Q: What does PBEsol give for trigonal Mn3HgSe2Te2 in P3m1, trigonal (remark: not the ground state)?
A: The atomic volume is 28.2 Å^3/atom.

Q: What does PET-OMat-S (machine-learned potential) give for monoclinic K2WO2F4 in C2/m, monoclinic?
A: The atomic volume is 16.5 Å^3/atom.

Q: What does MACE-MPA-0 (machine-learned potential) give for triclinic KB3S5 in P1, triclinic?
A: The atomic volume is 21.6 Å^3/atom.

Task: estimate the LDA+U result for tetragonal LuCuOTe in P4/nmm, tetragonal.
Answer: atomic volume 17.0 Å^3/atom

Q: What does PET-OMAD-S (machine-learned potential) give for InAuSb2 in P3m1?
A: The atomic volume is 31.1 Å^3/atom.

Task: estimate the HSE06 result for Ni5GeGa in P4/mmm.
Answer: atomic volume 12.0 Å^3/atom

Task: estimate the TM result for orthorhombic La2OTe2 in Ibam, orthorhombic.
Answer: atomic volume 27.8 Å^3/atom

Task: estimate the PBEsol result for tetragonal CaRuGa2 in P4/mmm, tetragonal.
Answer: atomic volume 17.4 Å^3/atom